Simulation summary

Task: estimate the DFT (r2SCAN) result for vanadium ruthenium silicide (V5RuSi2) (P-4m2, #115).
Answer: shear modulus μ 139 GPa, elastic modulus 348 GPa, ν 0.25, mass density 6.74 g/cm³, bulk modulus 229 GPa and A^U 0.06

Task: estimate the DFT (r2SCAN) result for yttrium gold aluminum silicide (Y2Au3Al4Si2) (Cmmm, #65).
Answer: elastic stiffness constant C11 165 GPa, elastic stiffness constant C12 96.0 GPa, elastic stiffness constant C13 78.2 GPa, elastic stiffness constant C22 188 GPa, elastic stiffness constant C23 85.2 GPa and elastic stiffness constant C33 154 GPa

Q: What does DFT (r2SCAN) give for intermetallic BaAu4Zn6 (P-6m2, #187)?
A: The electron occupation of the 5p subshell per barium atom is 6.0, the DOS-weighted average of E − EF over occupied Ba 5p states is -13.38 eV, the electron occupation of the 5d subshell per gold atom is 9.8, the DOS-weighted average of E − EF over occupied Au 5d states is -4.94 eV, the electron occupation of the 3d subshell per zinc atom is 10 and the DOS-weighted average of E − EF over occupied Zn 3d states is -7.52 eV.

Q: What does r2SCAN+rVV10 give for Hg5Te4Se (R3m)?
A: The percentage of solar radiation absorbed by an opaque slab is 65 %, the daylight transmittance of a 10 nm film is 37 %, the hyperbolic bandwidth is 0.00 eV and the absorptive part ε2 of the interband dielectric function averaged from 800 to 2500 nm is 4.7.

Q: What does DFT (r2SCAN) give for protactinium phosphide (Pa3P4) (I-43d, #220)?
A: The principal component of the electric field gradient at the phosphorus site is -0.63 ×10²¹ V/m² and the η of the EFG at P is 0.00.

Q: What does DFT (r2SCAN) give for barium zirconium oxide (Ba4ZrO6) (R-3c, #167)?
A: The ΔE(VB1–VB2) is 0.09 eV.

Task: estimate the DFT (r2SCAN) result for intermetallic YNiIr (Imma, #74).
Answer: elastic stiffness constant C11 246 GPa, elastic stiffness constant C12 117 GPa, elastic stiffness constant C13 141 GPa, elastic stiffness constant C22 289 GPa, elastic stiffness constant C23 130 GPa and elastic stiffness constant C33 232 GPa

Task: estimate the DFT (r2SCAN) result for cobalt tantalum sulfide (CoTa3S6) (P6322, #182).
Answer: principal component of the electric field gradient at the cobalt site 4.66 ×10²¹ V/m², η of the EFG at Co 0.05, abs(CQ) for Co 47.3 MHz, highest Co NQR frequency 10.1 MHz, principal component of the electric field gradient at the sulfur site 3.23 ×10²¹ V/m² and η of the EFG at S 0.44

Q: What does DFT (r2SCAN) give for intermetallic Pd4Pt3Zn2 (C2/m, #12)?
A: The DOS(EF) is 0.86 per eV per atom.

Task: estimate the DFT (r2SCAN) result for Ti9ZnAl2 (P4/mmm).
Answer: Drude plasma frequency 2.25 eV, r.m.s. Fermi speed 1.87 ×10⁵ m/s, interconnect figure of merit ρλ 20.0 ×10⁻¹⁶ Ω m², lowest Drude plasma frequency 2.24 eV, maximum plasma frequency 2.27 eV and product of resistivity and electron mean free path along the most favourable axis 19.6 ×10⁻¹⁶ Ω m²

Task: estimate the DFT (r2SCAN) result for intermetallic MgFe4Al8 (I4/mmm, #139).
Answer: average Mg Bader charge 1.63 e, average Fe Bader charge -2.23 e and average Al Bader charge 0.91 e

Q: What does DFT (r2SCAN) give for intermetallic Ba3Ag4Au2 (C2/m, #12)?
A: The CIE L* is 79, the colour parameter a* is 0.00, the colour coordinate b* is 6 and the C* is 6.

Task: estimate the DFT (r2SCAN) result for intermetallic BaPdCuIn (R3m, #160).
Answer: formation energy per atom -0.45 eV/atom

Q: What does DFT (r2SCAN) give for scandium magnesium ruthenium carbide (Sc2MgRuC) (P4/mmm, #123)?
A: The ρλ product along the least favorable axis is 27.2 ×10⁻¹⁶ Ω m².

Task: estimate the r2SCAN+rVV10 result for Y5GeTe4 (I4/m, #87).
Answer: shear modulus μ 36.7 GPa, elastic modulus 92.9 GPa, ν 0.27, mass density 6.03 g/cm³, bulk modulus 66.5 GPa and A^U 1.4

Q: What does r2SCAN+rVV10 give for potassium gallium selenide (KGaSe3) (P1, #1)?
A: The electron band mass is 1.20 m_0.